Calculated properties

crystal & system & theory & remark & result \\
\hline
Si at the (10-11)[1-210] symmetric tilt grain boundary in hcp Ru & substituting for Ru 2.3 Å from the boundary plane, one solute atom per 0.66 nm² & r2SCAN & this method missed its lab check & energy change on moving the solute from a substitutional site in bulk Ru to the segregation site -0.13 eV \\
gas-phase reaction AlH2Cp → AlHCp + H & - & RPBE//PBE0-D3(BJ) & not checked against measurements & reaction enthalpy at 298 K 300.5 kJ mol⁻¹ \\
Ir & interstitial B diffusion, path: the lowest for long-range travel & RPBE & the same calculation in PBEsol missed its lab check & ΔV$_m$ (> 0 if the migration barrier rises under compression) 3.3 Å3; biaxial strain sensitivity of the activation energy for migration, (111) plane, tension positive, signed minimum over orientations -297 meV/%; rate of change of the diffusion barrier with equibiaxial tensile strain in the (111) plane, highest value over orientations -37 meV/%; change in migration barrier per unit tensile strain, uniaxial stress along [100] -30 meV/% \\
wz-Al$_{0.75}$Sc$_{0.25}$N with a cation-site La concentration of 8.33% & (0001) film at -3% biaxial strain, one quasi-random Al32Sc12La4N48 cell, single domain & r2SCAN & not checked against measurements & piezoelectric stress coefficient e$_{33}$ 1.62 C/m²; piezoelectric stress coefficient e$_{31}$ -0.74 C/m²; piezoelectric stress coefficient e$_{15}$ -0.65 C/m²; effective piezoelectric stress coefficient e$_{31}$,f of a clamped film -1.45 C/m² \\
bare molybdenum(110) & reaction Mo(NMe2)4 → Mo(NMe2)3* + NMe2* (Mo(NMe2)4 = tetrakis(dimethylamido)molybdenum) at a full inhibitor layer of aniline (bound by aniline → C6H6N* + ½ H2; 2.6 per nm²), less one molecule per cell,, 1.54 nm² cell & r2SCAN+rVV10 & not checked against measurements; an unconfirmed saddle & transition-state energy relative to the separated reactants 0.03 eV; ΔE$_{TS}$ = E$_{TS}$(with inhibitor) − E$_{TS}$(without inhibitor), best site on each surface 4.30 eV \\
amorphous-phase AlOF & reaction Al(C2H5)* + 2 F* → Al vacancy + AlF2(C2H5)(g) at a top Al atom (originally bonded to 4 F and 2 O), in a rebuilt form of the surface, 1.39 nm² cell & HSE06-D3(BJ)//r2SCAN+rVV10 & not checked against measurements; one site of one small amorphous model & ΔE$_{des}$ of the etch product 5.00 eV \\
zircon-type ZrSiO$_4$ & Ar$_{\mathrm{i}}$ & DD-RSH-CAM & this charge state isn't settled & d$_{min}$(Ar–O), q = 0 2.31 angstrom; d$_{min}$(Ar–O), q = -1 2.34 angstrom; d$_{min}$(Ar–O), q = -2 2.35 angstrom \\
gas-phase ion-pair formation e⁻ + AsMe2(SMe) → AsMe(SMe)⁺ + CH3⁻ + e⁻ & - & PBE0-D3(BJ)//ωB97X-D3(BJ) & not checked against measurements & thermochemical onset at 0 K 9.72 eV \\
HF bound to hydroxylated monoclinic HfO$_2$($\bar{1}$11), areal OH densities: terminal 2.3/nm², bridging 2.3/nm² & coverage 0.76 per nm², intact & HSE06-D3//r2SCAN+rVV10 & not checked against measurements; at best metastable, as a reacted form is lower in r2SCAN+rVV10 & adsorption energy E$_{ads}$ (negative = exothermic) -0.64 eV \\
GaAs & C$_{\mathrm{As}}$, charge -1, no free-carrier scattering & HSE06 (partly with r2SCAN force constants) + T-matrix and Boltzmann transport & the same calculation in r2SCAN missed its lab check on dopants that give free carriers; the defect's scattering is probably a little low & lattice contribution to the thermal conductivity at 300 K with 1 × 10¹⁷ defects per cm³ 46.2 W/(m·K); phononic thermal conductivity at 300 K with 1 × 10¹⁸ defects per cubic centimeter 45.9 W/(m·K); lattice thermal conductivity at 300 K for a defect concentration of 1 × 10¹⁹ cm⁻³ 43.5 W/(m·K); κ$_L$ at 300 K with 1 × 10²⁰ defects/cm³ 32.9 W/(m·K); k$_L$ (300 K, defect conc. 1e21 cm⁻³) 16.5 W/(m·K) \\
gaseous GeH3Et & name: ethylgermane & ωB97X-D3(BJ) & - & center–ligand internuclear distance R(Ge–H) 1.538 angstrom; center–ligand internuclear distance R(Ge–C) 1.956 angstrom; smallest ∠(C–Ge–H) 110 deg; θ$_{max}$(C–Ge–H) 111 deg; smallest angle between two Ge–H bonds at the same Ge atom 108 deg; largest ∠H–Ge–H 109 deg \\
EtSH adsorbed on bare wurtzite ZnO(10-10) & coverage 0.75 per nm², intact & r2SCAN+rVV10 & at best metastable, as a reacted form is lower in r2SCAN+rVV10 & shortest S(adsorbate)-Zn(surface) bond length 2.40 angstrom \\